DFT results

B diffusion along the Σ19 (116)[1-10] symmetric tilt grain boundary in bcc W
functional: r2SCAN meta-GGA
remark: this method missed its lab check
substitutional boron energy relative to the most stable boron state there: 1.07 eV
relative stability of the B interstitial (energy above the lowest-energy B state there): 0.00 eV